DFT (PBEsol) run on CsLiHgF6 (P-31c) finished: formation energy = -1.79 eV/atom
DFT (PBEsol) run on YPt2Ge2 (P4/nmm) (remark: without LO-TO splitting) finished: highest zone-center phonon frequency = 265 cm-1
DFT (r2SCAN) run on TaMoTiC3 (No. 5) finished: reflectance at 589 nm = 42.12 %, refractive index at 589 nm = 2.549, extinction coefficient at 589 nm = 2.240, refractive index at 193 nm = 2.156, extinction coefficient at 193 nm = 2.365
DFT (LDA) run on HfCoGa5 (P4/mmm) finished: formation energy = -0.43 eV/atom
hybrid DFT (HSE06) run on KLaSeTe (No. 160) finished: theoretical band gap = 2.42 eV
G0W0+BSE run on gamma-lead tetragermanate, uniaxially strained by +3.6% along [100] finished: binding energy of the lowest direct exciton = 0.817 eV
DFT (r2SCAN) run on Cs2SnF6 (Fm-3m) (remark: doubtful: two programs disagree under PBEsol) finished: lowest optical phonon at the zone centre (negative if imaginary) = 53.35 cm⁻¹
MN12-SX run on CuAg (No. 123), uniaxially strained by -2% along [100] finished: theoretical band gap = 0.00 eV
DFT (PBEsol) run on Y3O4Br (No. 123) finished: lowest optical phonon at the zone centre (negative if imaginary) = -40.04 cm⁻¹, mean electronic relative permittivity = 4.442, long-wavelength refractive index (mean over directions) = 2.108
HSE06+D3 run on C4H11NO2Se (No. 31) finished: theoretical band gap = 5.81 eV
hybrid DFT (HSE06) run on ZnIn3AsTe4 (P1), P1 order with 39% unlike pairs finished: theoretical band gap = 1.34 eV
DFT (r2SCAN) run on Al4CuIr5 (No. 123), -1% (001) biaxial strain finished: density of states within about 0.2 eV of the Fermi level = 0.241 states/eV per atom, energy relative to the unstrained cell = 3.748 meV/atom, mean in-plane stress, positive in tension = -4.501 GPa
LC-ωPBE run on SnSc2Se2Te2 (C2), C2 order (remark: doubtful: it includes the strain energy of another functional's geometry) finished: energy relative to the Imm2 order = -23.99 meV/atom
DFT (LDA) run on ordered Ga0.875Al0.125S (No. 156) (remark: doubtful: it includes the strain energy of another functional's geometry) finished: formation energy = -0.75 eV/atom
DFT (PBEsol) run on Hf3Co2Li3 (P-62m), on the lattice of Hf3Co2Cu3 finished: density of states within about 0.2 eV of the Fermi level = 0.745 states/eV per atom
DFT (PBEsol) run on HfCd3Se2Br6 (No. 14), cell parameters taken from Hg3HfSe2Br6 finished: theoretical band gap = 2.29 eV
MACE-MPA-0 (machine-learned potential) run on RuMn4Hf5 (No. 123) finished: lowest optical phonon at the zone centre (negative if imaginary) = 47.38 cm⁻¹
HSE12s run on MnVSe3 (P21/m), +2.25% biaxial strain in the (001) plane finished: largest spin moment on one atom = 4.271 μB
MS0 run on Pd3Pt (No. 65) finished: volume = 14.5 Å³/atom
hybrid DFT (HSE06) run on CuGeSiP3 (No. 8), -2.25% (100) biaxial strain finished: theoretical band gap = 0.00 eV
DFT (PBEsol) run on ordered Cd0.75Hg0.25S (No. 38), -1.5% (010) biaxial strain finished: theoretical smallest direct gap = 0.683 eV
WC run on AlRhU (No. 189), uniaxially strained by +2.25% along [0001] finished: density of states within about 0.2 eV of the Fermi level = 1.618 states/eV per atom, spin polarisation near the Fermi level = 49.19 %, largest spin moment on one atom = 1.657 μB; vs experiment: unstrained AlRhU (ZrNiAl type, P-62m): ordered moment 0.94 μB (for U, polarized neutron diffraction)
PET-OMAD-S (machine-learned potential) run on LuVN2 (P63/mmc), on the lattice of LuNbN2 finished: bulk modulus = 158 GPa
hybrid DFT (HSE06) run on Al7As4Sb3 (R3), +1.6% uniaxial strain along [0001] finished: mean electron effective mass = 0.32 m_e